Pb4Sn2S2TeSe3 (Cm) by SevenNet-l3i5 (machine-learned potential) -> mixing energy relative to Pb2SnSTe2 and Pb2SnSSe2 in the P3m1 structure 4.406 meV per atom
Pb2SnSTeSe (Cm) by HSE03 (remark: doubtful: it includes the strain energy of another functional's geometry) -> mixing energy relative to Pb2SnSTe2 and Pb2SnSSe2 in the P3m1 structure 11.34 meV per atom